Formula  Symmetry  Case  Method  Remark  Result
Mg3PtPd2  P4/mmm  -  HSE06  -  density of states within about 0.2 eV of the Fermi level 0.183 states/eV per atom
Ti2Ni(100) slab  I4/mmm  13.4 Å thick film  PBEsol  -  surface energy 2.49 J/m2
LuHOSe  P21/m  -  N12-SX  -  calculated band gap 3.08 eV
Ti3Al  P63/mmc  Ag substituting for Al, 1 in 6  PBEsol  -  substitution energy 1.48 eV
Sr2Pt6BSb  R-3m  aluminum dopant on a boron site, 1 of 4 replaced  r2SCAN  -  lattice constant a 6.089 Å; lattice constant c 18.76 Å; mean distance from the doped site to its 6 nearest neighbours 2.407 Å; change in volume per atom 3.905 %
Ag4Cu  P4/mmm  -  r2SCAN  -  density of states within about 0.2 eV of the Fermi level 0.272 states/eV per atom
MgLa2Sn9  P4/mmm  neutral Sn vacancy (site 3 of 4), 24-atom cell  PBEsol  -  density of states within about 0.4 eV of the Fermi level 0.575 states/eV per atom
In8PAs6Sb  Cm  lead dopant on an indium site (site 8 of 8), 1 of 16 replaced  LDA  -  calculated gap between filled and empty levels 0.000 eV
YCd2BiO6  R3  neutral missing cadmium atom (site 1 of 2), calculated in a cell of 40 atoms  PBEsol  -  net spin moment of the cell 2 μB; largest spin moment on one atom 0.179 μB
Al2Ga3N3As2  C2  -  PET-MAD-S 1.6 (machine-learned potential)  -  shear modulus (Hill average) 72.33 GPa; Young's modulus (Hill average) 181.1 GPa; highest zone-centre vibration of the computed cell 632.5 cm⁻¹; energy of mixing from Ga5N3As2 and Al5N3As2 in the C2 structure 17.49 meV/atom; Poisson's ratio (Hill average) 0.252; Vickers hardness (empirical estimate) 10.92 GPa
silicon monotelluride  Cmc21  two-dimensional crystal, 2L  r2SCAN+D3(BJ)  -  cleavage energy 0.32 J/m2
TaOI2  -  neutral missing tantalum atom in a sheet, calculated in a cell of 32 atoms  HSE06  -  calculated widest gap near the Fermi level 0.553 eV; calculated gap between filled and empty levels 0.485 eV; net spin moment of the cell 1 μB; largest spin moment on one atom 0.234 μB
K2CdSiTe4  I-42m  -  PET-OMAD-S (machine-learned potential)  -  shear modulus (Hill average) 9.79 GPa; Young's modulus (Hill average) 25.01 GPa; elastic constant C11 31.21 GPa; elastic constant C12 12.20 GPa; elastic constant C13 8.87 GPa; elastic constant C33 48.38 GPa
InGa6P2As5  Cm  neutral As-on-Ga antisite (site 1 of 6), 28-atom cell, from the pure elements  TPSS  doubtful: it includes the strain energy of another functional's geometry  formation energy 2.28 eV
HfRhAs(10-10) slab  P-62m  11.4 Å thick film  PBEsol  -  work function 3.75 eV
ScBi4SbTe9  Cm  -  HSE06+D3(BJ)  -  calculated widest gap near the Fermi level 1.046 eV; calculated gap between filled and empty levels 1.046 eV